Relaxed structures from a DFT study of acetylacetone (enol) adsorbed on bare NiO(100)

They can include metastable forms and reference structures, such as a clean host or a free molecule. Learned potentials proposed many of the starting structures, and made any amorphous part.

A slab (C5H8Ni48O50), relaxed in r2SCAN+rVV10 with the first 32 atoms held:
111
Lattice="11.7369 0 0 0 11.7369 0 0 0 25" pbc="T T F"
O 1.479 1.464 5
O 4.413 1.464 5
O 7.348 1.464 5
O 10.282 1.464 5
Ni 0.016 2.931 5.016
Ni 2.951 2.931 5.016
Ni 5.885 2.931 5.016
Ni 8.819 2.931 5.016
O 1.479 4.398 5
O 4.413 4.398 5
O 7.348 4.398 5
O 10.282 4.398 5
Ni 0.016 5.865 5.016
Ni 2.951 5.865 5.016
Ni 5.885 5.865 5.016
Ni 8.819 5.865 5.016
O 1.479 7.332 5
O 4.413 7.332 5
O 7.348 7.332 5
O 10.282 7.332 5
Ni 0.016 8.799 5.016
Ni 2.951 8.799 5.016
Ni 5.885 8.799 5.016
Ni 8.819 8.799 5.016
O 1.479 10.266 5
O 4.413 10.266 5
O 7.348 10.266 5
O 10.282 10.266 5
Ni 0.016 11.733 5.016
Ni 2.951 11.733 5.016
Ni 5.885 11.733 5.016
Ni 8.819 11.733 5.016
O 0 0 7.055
O 5.863 -0.001 7.055
O 8.797 0.002 7.054
Ni 1.463 1.464 7.058
Ni 4.397 1.466 7.056
Ni 7.331 1.464 7.058
Ni 10.266 1.464 7.056
O 2.93 2.929 7.06
O 5.865 2.929 7.059
O 8.799 2.93 7.059
O 11.734 2.93 7.059
Ni 1.464 4.398 7.057
Ni 4.398 4.397 7.058
Ni 7.332 4.398 7.058
Ni 10.266 4.399 7.058
O 2.934 5.862 7.057
O 5.861 5.861 7.056
O 8.798 5.86 7.056
O 11.735 5.861 7.056
Ni 1.462 7.332 7.058
Ni 4.399 7.331 7.057
Ni 7.334 7.333 7.058
Ni 10.264 7.337 7.064
O 0.001 8.8 7.073
O 2.933 8.802 7.057
O 5.86 8.801 7.057
O 8.792 8.799 7.08
Ni 1.461 10.265 7.06
Ni 4.398 10.266 7.058
Ni 7.335 10.263 7.059
Ni 10.264 10.259 7.061
O 2.932 11.735 7.057
Ni 2.917 0.004 9.093
Ni 5.838 0.003 9.091
Ni 8.784 0.003 9.086
Ni 11.707 0.003 9.089
O 1.448 1.464 9.126
O 4.382 1.467 9.122
O 7.317 1.465 9.125
O 10.251 1.47 9.121
Ni 2.91 2.934 9.101
Ni 5.846 2.934 9.101
Ni 8.779 2.935 9.099
Ni 11.713 2.934 9.099
O 1.449 4.395 9.12
O 4.382 4.395 9.122
O 7.316 4.394 9.12
O 10.251 4.395 9.12
Ni 2.913 5.863 9.097
Ni 5.845 5.864 9.098
Ni 8.776 5.867 9.097
Ni 11.717 5.864 9.096
O 1.467 7.32 9.106
O 4.383 7.333 9.119
O 7.297 7.316 9.101
O 10.254 7.307 9.107
Ni 2.916 8.792 9.094
Ni 5.848 8.794 9.095
Ni 11.728 8.793 9.149
O 1.463 10.278 9.121
O 4.382 10.267 9.126
O 7.298 10.285 9.11
O 10.252 10.293 9.097
Ni 8.77 8.794 9.182
H 10.426 8.419 11.226
O 11.427 8.66 11.347
O 8.972 8.752 11.323
H 1.534 10.514 11.386
H 7.235 10.733 11.355
C 9.007 9.824 12.005
C 11.432 9.781 12.056
C 1.04 10.316 12.347
C 7.718 10.504 12.313
C 10.246 10.367 12.434
H 7.06 9.805 12.835
H 1.638 9.56 12.861
H 0.994 11.226 12.941
H 7.846 11.41 12.902
H 10.267 11.275 13.018

A slab (C5H8Ni48O50), relaxed in r2SCAN+rVV10 with the first 32 atoms held:
111
Lattice="11.7369 0 0 0 11.7369 0 0 0 25" pbc="T T F"
O 1.479 1.464 5
O 4.413 1.464 5
O 7.348 1.464 5
O 10.282 1.464 5
Ni 0.016 2.931 5.016
Ni 2.951 2.931 5.016
Ni 5.885 2.931 5.016
Ni 8.819 2.931 5.016
O 1.479 4.398 5
O 4.413 4.398 5
O 7.348 4.398 5
O 10.282 4.398 5
Ni 0.016 5.865 5.016
Ni 2.951 5.865 5.016
Ni 5.885 5.865 5.016
Ni 8.819 5.865 5.016
O 1.479 7.332 5
O 4.413 7.332 5
O 7.348 7.332 5
O 10.282 7.332 5
Ni 0.016 8.799 5.016
Ni 2.951 8.799 5.016
Ni 5.885 8.799 5.016
Ni 8.819 8.799 5.016
O 1.479 10.266 5
O 4.413 10.266 5
O 7.348 10.266 5
O 10.282 10.266 5
Ni 0.016 11.733 5.016
Ni 2.951 11.733 5.016
Ni 5.885 11.733 5.016
Ni 8.819 11.733 5.016
Ni 1.457 1.466 7.066
Ni 4.396 1.464 7.058
Ni 7.332 1.463 7.057
Ni 10.274 1.464 7.057
O 2.935 2.931 7.058
O 5.866 2.932 7.059
O 8.792 2.933 7.052
O 11.733 2.935 7.079
Ni 1.462 4.396 7.059
Ni 4.397 4.398 7.058
Ni 7.332 4.399 7.059
Ni 10.27 4.396 7.057
O 2.935 5.868 7.057
O 5.867 5.865 7.06
O 8.796 5.869 7.056
O 11.733 5.87 7.057
Ni 1.465 7.332 7.056
Ni 4.399 7.332 7.058
Ni 7.33 7.332 7.058
Ni 10.266 7.332 7.058
O 2.935 8.797 7.057
O 5.866 8.8 7.06
O 8.798 8.798 7.057
O 11.732 8.796 7.057
Ni 1.464 10.267 7.058
Ni 4.397 10.266 7.058
Ni 7.332 10.266 7.059
Ni 10.268 10.268 7.06
O 2.934 11.733 7.057
O 5.866 11.733 7.059
O 8.794 11.729 7.055
O 11.732 11.727 7.073
Ni 8.775 0.003 9.09
O 1.47 1.463 9.113
O 4.386 1.464 9.12
O 7.312 1.465 9.122
O 10.223 1.46 9.09
Ni 2.909 2.934 9.098
Ni 5.841 2.93 9.099
Ni 8.779 2.928 9.081
O 1.463 4.417 9.105
O 4.386 4.398 9.12
O 7.316 4.396 9.13
O 10.234 4.417 9.102
Ni 2.913 5.866 9.098
Ni 5.843 5.865 9.101
Ni 8.777 5.868 9.094
Ni 11.718 5.864 9.094
O 1.448 7.332 9.119
O 4.386 7.332 9.122
O 7.315 7.332 9.123
O 10.252 7.333 9.127
Ni 2.913 8.798 9.098
Ni 5.843 8.8 9.101
Ni 8.772 8.794 9.093
Ni 11.721 8.795 9.094
O 1.46 10.249 9.107
O 4.386 10.266 9.12
O 7.316 10.267 9.126
O 10.24 10.251 9.121
Ni 2.912 11.731 9.097
Ni 5.843 11.734 9.1
Ni 11.724 11.725 9.148
Ni 11.719 2.949 9.177
H 0.329 1.283 11.241
O 11.659 2.756 11.317
O 0.116 0.287 11.367
H 10.06 10.114 11.395
H 8.806 3.867 11.665
C 10.559 2.676 11.939
H 10.308 4.793 11.866
C 10.711 0.254 12.048
C 9.763 3.914 12.2
C 10.064 1.418 12.38
C 10.224 10.629 12.351
H 9.133 1.367 12.927
H 10.993 10.07 12.888
H 9.303 10.649 12.928
H 9.523 3.988 13.264

A slab (C5H8Ni48O50), relaxed in r2SCAN+rVV10 with the first 32 atoms held:
111
Lattice="11.7369 0 0 0 11.7369 0 0 0 25" pbc="T T F"
O 1.479 1.464 5
O 4.413 1.464 5
O 7.348 1.464 5
O 10.282 1.464 5
Ni 0.016 2.931 5.016
Ni 2.951 2.931 5.016
Ni 5.885 2.931 5.016
Ni 8.819 2.931 5.016
O 1.479 4.398 5
O 4.413 4.398 5
O 7.348 4.398 5
O 10.282 4.398 5
Ni 0.016 5.865 5.016
Ni 2.951 5.865 5.016
Ni 5.885 5.865 5.016
Ni 8.819 5.865 5.016
O 1.479 7.332 5
O 4.413 7.332 5
O 7.348 7.332 5
O 10.282 7.332 5
Ni 0.016 8.799 5.016
Ni 2.951 8.799 5.016
Ni 5.885 8.799 5.016
Ni 8.819 8.799 5.016
O 1.479 10.266 5
O 4.413 10.266 5
O 7.348 10.266 5
O 10.282 10.266 5
Ni 0.016 11.733 5.016
Ni 2.951 11.733 5.016
Ni 5.885 11.733 5.016
Ni 8.819 11.733 5.016
O 0 0.001 7.055
O 5.862 0.001 7.055
O 8.797 0.004 7.052
Ni 1.463 1.465 7.058
Ni 4.397 1.466 7.057
Ni 7.331 1.465 7.059
Ni 10.266 1.465 7.056
O 2.93 2.93 7.06
O 5.865 2.93 7.06
O 8.799 2.93 7.059
O 11.734 2.93 7.059
Ni 1.463 4.399 7.058
Ni 4.397 4.397 7.058
Ni 7.332 4.399 7.058
Ni 10.266 4.4 7.059
O 2.933 5.862 7.057
O 5.861 5.861 7.056
O 8.798 5.86 7.057
O 11.734 5.862 7.057
Ni 1.462 7.333 7.059
Ni 4.398 7.331 7.057
Ni 7.334 7.333 7.058
Ni 10.264 7.338 7.065
O 0 8.8 7.074
O 2.933 8.802 7.058
O 5.859 8.8 7.056
O 8.793 8.797 7.078
Ni 1.461 10.265 7.06
Ni 4.398 10.267 7.058
Ni 7.334 10.264 7.056
Ni 10.264 10.259 7.058
O 2.932 11.735 7.057
Ni 2.917 0.004 9.093
Ni 8.782 0 9.081
Ni 11.706 0.004 9.089
O 1.448 1.465 9.127
O 4.382 1.466 9.123
O 7.317 1.465 9.131
O 10.25 1.47 9.122
Ni 2.91 2.934 9.101
Ni 5.845 2.934 9.101
Ni 8.779 2.936 9.1
Ni 11.713 2.935 9.1
O 1.448 4.396 9.12
O 4.382 4.395 9.122
O 7.316 4.394 9.12
O 10.25 4.396 9.12
Ni 2.912 5.864 9.098
Ni 5.844 5.864 9.098
Ni 8.775 5.869 9.098
Ni 11.715 5.866 9.097
O 1.464 7.322 9.108
O 4.382 7.334 9.119
O 7.296 7.317 9.102
O 10.252 7.312 9.114
Ni 2.915 8.793 9.094
Ni 5.849 8.795 9.094
O 1.462 10.279 9.12
O 4.381 10.266 9.127
O 7.298 10.285 9.1
O 10.252 10.296 9.089
Ni 5.841 11.735 9.093
Ni 8.764 8.798 9.176
Ni 11.725 8.796 9.15
H 10.422 8.469 11.241
O 8.938 8.848 11.313
O 11.413 8.704 11.367
H 1.554 10.519 11.385
H 7.747 11.65 11.622
C 8.994 9.948 11.937
H 6.87 10.136 11.904
C 11.42 9.851 12.041
C 7.74 10.718 12.2
C 1.034 10.371 12.341
C 10.243 10.473 12.373
H 1.602 9.626 12.902
H 0.992 11.306 12.894
H 10.273 11.404 12.921
H 7.68 10.998 13.254

A slab (C5H8Ni48O50), relaxed in r2SCAN+rVV10 with the first 32 atoms held:
111
Lattice="11.7369 0 0 0 11.7369 0 0 0 25" pbc="T T F"
O 1.479 1.464 5
O 4.413 1.464 5
O 7.348 1.464 5
O 10.282 1.464 5
Ni 0.016 2.931 5.016
Ni 2.951 2.931 5.016
Ni 5.885 2.931 5.016
Ni 8.819 2.931 5.016
O 1.479 4.398 5
O 4.413 4.398 5
O 7.348 4.398 5
O 10.282 4.398 5
Ni 0.016 5.865 5.016
Ni 2.951 5.865 5.016
Ni 5.885 5.865 5.016
Ni 8.819 5.865 5.016
O 1.479 7.332 5
O 4.413 7.332 5
O 7.348 7.332 5
O 10.282 7.332 5
Ni 0.016 8.799 5.016
Ni 2.951 8.799 5.016
Ni 5.885 8.799 5.016
Ni 8.819 8.799 5.016
O 1.479 10.266 5
O 4.413 10.266 5
O 7.348 10.266 5
O 10.282 10.266 5
Ni 0.016 11.733 5.016
Ni 2.951 11.733 5.016
Ni 5.885 11.733 5.016
Ni 8.819 11.733 5.016
Ni 1.471 1.463 7.058
Ni 4.391 1.462 7.065
Ni 7.33 1.464 7.058
Ni 10.265 1.464 7.056
O 2.928 2.938 7.072
O 5.868 2.932 7.056
O 8.8 2.932 7.059
O 11.728 2.936 7.055
Ni 1.464 4.397 7.059
Ni 4.398 4.398 7.057
Ni 7.331 4.398 7.058
Ni 10.265 4.398 7.059
O 2.929 5.869 7.057
O 5.868 5.869 7.056
O 8.8 5.865 7.06
O 11.732 5.867 7.057
Ni 1.463 7.333 7.058
Ni 4.399 7.333 7.056
Ni 7.332 7.333 7.058
Ni 10.264 7.332 7.057
O 2.929 8.795 7.058
O 5.868 8.797 7.057
O 8.8 8.8 7.06
O 11.73 8.797 7.055
Ni 1.467 10.269 7.059
Ni 4.394 10.27 7.061
Ni 7.331 10.267 7.058
Ni 10.265 10.266 7.058
O 2.929 11.729 7.082
O 5.868 11.733 7.057
O 8.8 11.733 7.058
O 11.727 11.731 7.053
Ni 11.706 0.003 9.083
O 1.419 1.469 9.092
O 4.405 1.467 9.109
O 7.319 1.464 9.12
O 10.244 1.463 9.121
Ni 2.922 2.943 9.145
Ni 5.845 2.935 9.096
Ni 8.775 2.931 9.099
Ni 11.709 2.926 9.091
O 1.437 4.414 9.119
O 4.395 4.418 9.104
O 7.319 4.399 9.12
O 10.249 4.398 9.126
Ni 2.918 5.871 9.092
Ni 5.847 5.868 9.097
Ni 8.776 5.865 9.101
Ni 11.705 5.87 9.092
O 1.447 7.331 9.126
O 4.381 7.334 9.119
O 7.318 7.333 9.122
O 10.247 7.332 9.122
Ni 2.915 8.8 9.096
Ni 5.845 8.8 9.099
Ni 8.775 8.801 9.101
Ni 11.705 8.793 9.09
O 1.429 10.247 9.109
O 4.394 10.249 9.108
O 7.319 10.267 9.12
O 10.248 10.267 9.125
Ni 5.842 11.731 9.098
Ni 8.774 11.734 9.099
Ni 2.915 11.721 9.187
H 3.281 1.662 11.234
O 2.892 0.223 11.33
O 3.08 2.673 11.348
H 0.883 10.279 11.321
H 1.28 4.586 11.38
C 1.807 0.305 11.987
C 1.955 2.726 12.05
C 1.476 4.093 12.341
C 1.061 10.785 12.277
C 1.313 1.566 12.414
H 2.263 4.664 12.839
H 0.124 10.96 12.8
H 0.575 4.085 12.949
H 1.698 10.12 12.866
H 0.398 1.623 12.986
